First-principles data

| compound | space group | case | functional | remark | formation enthalpy [eV] |
|---|---|---|---|---|---|
| titanium disulfide | #87 | V_Ti^{0}, sulfur-rich, 36 atoms/cell | LAK | doubtful: it includes the strain energy of another functional's geometry | 2.10 |